Simulation summary

When ZrSbAs in P2/m is calculated with r2SCAN+rVV10, the net spin moment is 0.00 μB per atom.